When the (100) facet of orthorhombic Hf1 Mo1 O4 [Cmmm] (10.0 Å film) is calculated with r2SCAN, the mean distance to the nearest neighbour is 1.980 Å, the distance between the film's outermost nuclei is 9.240 Å and the shortest distance between two atoms is 1.897 Å.
We ran r2SCAN on the (100) facet of tetragonal Sc1 Te1 Zr1 [P4/nmm] (12.2 Å film) and found that its mean distance to the nearest neighbour is 2.944 Å, its distance between the film's outermost nuclei is 10.52 Å and its shortest distance between two atoms is 2.916 Å.
When the (010) facet of monoclinic C5 Hf1 Nb2 Ta2 [C2/m] (9.0 Å film) is calculated with r2SCAN, the mean distance to the nearest neighbour is 2.148 Å, the distance between the film's outermost nuclei is 6.826 Å and the shortest distance between two atoms is 2.043 Å.
We ran r2SCAN on the (010) surface of YPtAl [Pnma] (6.6 Å film) and found that its mean distance to the nearest neighbour is 2.638 Å, its distance between the film's outermost nuclei is 4.384 Å and its shortest distance between two atoms is 2.521 Å.
When the (10-10) facet of hexagonal As1 Rh1 Sc1 [P-62m] (5.7 Å film) is calculated with r2SCAN, the mean distance to the nearest neighbour is 2.593 Å, the distance between the film's outermost nuclei is 4.425 Å and the shortest distance between two atoms is 2.485 Å.
When a (101) film of Au1 Ta1 (about 8 Å thick ({221} on the underlying cubic axes), with Pd for the outermost Au) is calculated with PBEsol, the mean distance to the nearest neighbour is 2.753 Å, the height between the outermost atoms is 6.766 Å and the distance from a replaced site to the nearest atom of the rest of the film is 2.747 Å.
When the (11-20) facet of trigonal Bi1 O6 Ru2 [P-31m] (5.2 Å film) is calculated with r2SCAN, the mean distance to the nearest neighbour is 1.901 Å, the distance between the film's outermost nuclei is 4.496 Å and the shortest distance between two atoms is 1.810 Å.
We ran HSE06 on the (001) facet of tetragonal K2 O4 U1 [I4/mmm] (6.6 Å film) and found that its mean distance to the nearest neighbour is 2.260 Å, its distance between the film's outermost nuclei is 3.874 Å and its shortest distance between two atoms is 1.885 Å.
We ran HSE06 on the (100) surface of Mg2AuGaSe4 [I-42m] (14.8 Å film) and found that its mean distance to the nearest neighbour is 2.432 Å, its distance between the film's outermost nuclei is 15.39 Å and its shortest distance between two atoms is 2.309 Å.
We ran HSE06 on the (001) facet of monoclinic Ba2 Mg1 O3 [C2/c] (12.5 Å film) and found that its mean distance to the nearest neighbour is 2.159 Å, its distance between the film's outermost nuclei is 11.21 Å and its shortest distance between two atoms is 1.932 Å.
When the (110) facet of tetragonal Co1 Fe2 Pd3 [P4/mmm] (7.5 Å film) is calculated with r2SCAN, the mean distance to the nearest neighbour is 2.592 Å, the distance between the film's outermost nuclei is 5.802 Å and the shortest distance between two atoms is 2.560 Å.
We ran r2SCAN on the (100) surface of Zr5FePt2 [Pbam] (7.2 Å film) and found that its mean distance to the nearest neighbour is 2.507 Å, its distance between the film's outermost nuclei is 5.903 Å and its shortest distance between two atoms is 2.258 Å.
When the (101) facet of tetragonal S4 V5 [I4/m] (8.8 Å film) is calculated with r2SCAN, the mean distance to the nearest neighbour is 2.311 Å, the distance between the film's outermost nuclei is 7.688 Å and the shortest distance between two atoms is 2.208 Å.
When the (110) facet of cubic Co2 Cu1 Nb1 [Fm-3m] (4.1 Å film) is calculated with r2SCAN, the mean distance to the nearest neighbour is 2.358 Å, the distance between the film's outermost nuclei is 2.305 Å and the shortest distance between two atoms is 2.323 Å.
We ran HSE06 on the (100) facet of tetragonal Cd1 K1 Na1 S4 Sn1 [I-4] (7.0 Å film) and found that its mean distance to the nearest neighbour is 2.540 Å, its distance between the film's outermost nuclei is 6.230 Å and its shortest distance between two atoms is 2.316 Å.
We ran r2SCAN on the (100) facet of tetragonal Ir1 Sr1 Ti1 [P4/nmm] (6.4 Å film) and found that its mean distance to the nearest neighbour is 2.715 Å, its distance between the film's outermost nuclei is 4.183 Å and its shortest distance between two atoms is 2.372 Å.
When the (100) facet of tetragonal Ni2 Sn1 Y2 [P4/mbm] (3.6 Å film) is calculated with r2SCAN, the mean distance to the nearest neighbour is 2.544 Å, the distance between the film's outermost nuclei is 2.475 Å and the shortest distance between two atoms is 2.460 Å.
We ran r2SCAN on the (010) facet of monoclinic Ba1 La5 Sb6 [C2/m] (13.9 Å film) and found that its mean distance to the nearest neighbour is 3.223 Å, its distance between the film's outermost nuclei is 12.10 Å and its shortest distance between two atoms is 3.143 Å.
We ran r2SCAN on the (001) facet of cubic Mo3 N1 Pd2 [P4_132] (6.8 Å film) and found that its mean distance to the nearest neighbour is 2.217 Å, its distance between the film's outermost nuclei is 6.141 Å and its shortest distance between two atoms is 1.922 Å.
We ran r²SCAN+D3(BJ) on a sheet of tetragonal Nb3 Se2 [I4/mmm] (1 layer) and found that its mean distance to the nearest neighbour is 2.710 Å, its height between the outermost atoms is 5.561 Å and its lattice constant a is 3.394 Å.
When the (101) facet of tetragonal In1 S4 Sc8 [I4/m] (3.4 Å film) is calculated with r2SCAN, the mean distance to the nearest neighbour is 2.597 Å, the distance between the film's outermost nuclei is 2.542 Å and the shortest distance between two atoms is 2.519 Å.
We ran HSE06 on the (010) surface of Ag2CdSiSSe3 [Cm] (12.2 Å film) and found that its mean distance to the nearest neighbour is 2.358 Å, its distance between the film's outermost nuclei is 12.17 Å and its shortest distance between two atoms is 2.150 Å.
When the (100) facet of tetragonal ordered Rb0.8K0.2I [I4/mmm] (10.2 Å film) is calculated with HSE06, the mean distance to the nearest neighbour is 3.582 Å, the distance between the film's outermost nuclei is 7.926 Å and the shortest distance between two atoms is 3.491 Å.
When a (100) film of PdPb2 (about 14 Å thick, with In for the outermost Pb) is calculated with PBEsol, the mean distance to the nearest neighbour is 2.819 Å, the height between the outermost atoms is 12.35 Å and the distance from a replaced site to the nearest atom of the rest of the film is 2.720 Å.